{"compound": "plasma-free ALD of Rh metal on Rh(211) with the Rh(I) precursor CpRh(CO)2 and H2", "system": "doses: 10 Pa for 2 s then 100 Pa for 10 s, with 5 s purges", "method": "a mean-field microkinetic model on rev-vdW-DF2 (worse than guessing on published processes)", "remark": "this model missed its lab check; every site acts as a step edge in the model; the precursor already loosens a ligand as it lands; the model has no sink for the precursor's carbon, so any that stays limits growth; no sign that the precursor is stable; the precursor may go on decomposing, so the real window may end far lower; the film may be impure", "upper edge of the ALD window within the scanned range of 50 to 400 °C [°C]": 400}
{"compound": "thermally driven ALD of Ru on Ru(0001) with ruthenium 2,4-pentanedionate, Ru(C5H7O2)3, followed by H2O", "system": "doses: 10 Pa for 2 s then 100 Pa for 10 s, with 5 s purges, acac: acetylacetonate", "method": "a mean-field microkinetic model on optB88-vdW//rev-vdW-DF2 (worse than guessing on published processes)", "remark": "this model missed its lab check; the model has no sink for the precursor's carbon, so any that stays limits growth; no sign that the precursor is stable", "upper edge of the ALD window within the scanned range of 50 to 400 °C [°C]": 400}